Calculated properties

We ran DFT-PBEsol on Mn₂Sn₃Pb (space group Fmm2, No. 42) and found that its computed E_gap is 0.00 eV.
We ran DFT-PBEsol on the neutral Rhᵢ defect in CdRhF₆ (space group R3̄, No. 148) (calculated in a cell of 32 atoms) and found that its density of states N(E) averaged over approximately E_F ± 0.4 eV is 0.590 states/eV per atom, its spin polarisation near the Fermi level is -15.18 %, its net spin magnetic moment per cell is 0.952 Bohr magnetons and its largest local magnetic moment (spin contribution) is 0.399 Bohr magnetons.
We ran DFT-r2SCAN on TaNbVW (110) (space group F4̄3m, No. 216) (6.7 Å thick film) and found that its surface energy γ is 2.75 J/m^2.
We ran N12 on M-type GdTaO₄ (space group C2/c, No. 15) and found that its largest local magnetic moment (spin contribution) is 6.752 Bohr magnetons.